Compound & Case & Method & Remark & Quadrupole coupling eQVzz/h of ²⁷Al [MHz] & Net spin on the atom (in its Voronoi cell) [electrons] \\
\hline
theta-Al$_2$O$_3$ & $\mathrm{V_{Al}}$, charge +2, spin 3/2, on the Al site with 4 O at a mean 1.77 Å, about C1 symmetry, nucleus: Al with 6 O at 1.78 to 2.10 Å, part of the defect, 3.49 Å from the atom with the most spin & r²SCAN on HSE06 geometries & a lower, rearranged state exists; the state is in doubt; the ground state is unsure & -9.76 & -0.010 \\